Simulation summary

NbFe2Ge2 (space group No. 57) by DFT-PBE → unit-cell parameter a 7.498 Å, b-axis length 7.266 Å, lattice constant c 5.105 Å
VGaO2F2 (space group C2/c) by PBE+U → unit-cell parameter a 10.61 Å, b-axis length 5.091 Å, lattice constant c 5.646 Å, angle β between the conventional lattice vectors a and c 94.50 deg
BaErPI2 (space group No. 187), at 6 GPa by rVV10 → unit-cell parameter a 4.413 Å, lattice constant c 10.80 Å, density ρ 5.373 g/cc, avg. NN distance rNN 2.983 Å, Er-site bond length averaged over the 3 nearest neighbours 2.548 Å
ordered Mg0.5Zn0.5O (space group No. 156), -2.25% uniaxial strain along [11-20] by DFT-PBE → unit-cell parameter a 3.300 Å, lattice constant c 15.76 Å, density ρ 4.143 g/cc, avg. NN distance rNN 1.990 Å, shortest Mg–X distance (X in the first shell) 1.975 Å, distance from Mg to its farthest first-shell neighbor 1.999 Å